Simulation summary

Au3Ca2Sr in P4/mmm, (101) slab, 10.3 Å film by MS-B86bl → calculated band gap 0.0 eV
Ge2SnF8, neutral Sn_Ge in a sheet, 33-atom cell by HISS → calculated widest gap near the Fermi level 5.569 eV, calculated gap between filled and empty levels 5.569 eV
W3B2 in P4/mbm by HSE06 → calculated band gap 0.0 eV
InGa2Al2P5 in I-4m2, (100) surface, 5.9 Å film by PBEsol → electron affinity 5.1 eV
Co2Ge in P4/nmm, (001) slab, 17.5 Å film by r2SCAN → mean distance to the nearest neighbour 2.402 Å, distance between the film's outermost nuclei 15.27 Å, shortest distance between two atoms 2.347 Å
Al3IrCa3Si2 in P-62m, (10-10) slab, 17.8 Å film by rVV10 → density of states within about 0.2 eV of the Fermi level 0.624 states/eV per atom
Co2ZnSi in Fm-3m, (110) surface, 7.9 Å film by vdW-DF-cx → density of states within about 0.2 eV of the Fermi level 0.813 states/eV per atom
Pt5In2 in Cccm, neutral O interstitial, 28-atom cell by r2SCAN → largest shift of a host atom 0.300 Å